Computed values

formula	space group	method	result
La2Rh5As2	P4/mmm	r2SCAN meta-GGA	unscreened intraband plasma energy 3.27 eV; lowest principal unscreened plasma frequency 3.07 eV; lowest plasmon excitation energy 12.57 eV; −ε_1/ε_2 at 633 nm 0.26; solar absorptance at zero transmittance 41 %; luminous transmittance of a 10 nm thick film 28 %
Cu2In4Y3	C2/m	r2SCAN meta-GGA	optical dielectric constant (real part, 633 nm) -1.3; imaginary part of the dielectric function at 633 nm 14